According to DFT-r2SCAN, Li₂Ag₂In in P4₁2₁2 has a computed energy band gap of 0.00 eV.
According to DD-RSH-CAM with spin-orbit coupling, Zn₄Te₃S in P-43m has a computed energy band gap of 2.17 eV.
At the DFT-r2SCAN level, Li2AgNbO4 in Pmn21 shows a computed energy band gap of 2.55 eV.
At the r2SCANh level, Ca₂MgMoO₆ in R3 shows a computed energy band gap of 3.98 eV.
At the HSEsol level, KLiCd₃S₄ in I-4m2 shows a computed energy band gap of 1.60 eV.
According to HSE06+D3, MgBrCl in P2₁/c has a computed energy band gap of 6.27 eV.
According to DFT-PBE, orthorhombic Sb2Se3 in Pnma has a computed energy band gap of 0.78 eV. Experimentally, it has a band gap of 1.2 eV (orthorhombic, 0 K, approximate).
At the DFT-PBE level, C15 YIr₂ in Fd-3m shows a computed energy band gap of 0.00 eV. Measurements on YIr2 (Fd-3m) find a band gap of 0 eV (a metal, no gap).
At the GW (G₀W₀@r2SCAN) level, CdPt(BO3)2 in R-3 (start: r²SCAN) shows a computed energy band gap of 4.46 eV.
At the DFT-HSE06 level, Fr₄IBr₃ in Im-3m shows a computed energy band gap of 4.78 eV.
At the r2SCAN+rVV10 level, GeSiH₂Cl₆ in P3 shows a computed energy band gap of 5.28 eV.
According to DFT-HSE06, scheelite-type KTcO₄ in I4₁/a has a computed energy band gap of 4.72 eV.
At the DFT-r2SCAN level, PrFeRu3Si4 in I4/mmm (remark: 4f levels left out) shows a computed energy band gap of 0.00 eV.
According to DFT-r2SCAN, Mn₆PtGa in P-6m2 has a computed energy band gap of 0.00 eV.
At the DFT-HSE06 level, BiMgO₂Br in P2₁/m shows a computed energy band gap of 4.39 eV.
According to DD-r2SCANH with spin-orbit coupling, Hf₂TeO₆ in C2/c has a computed energy band gap of 4.25 eV.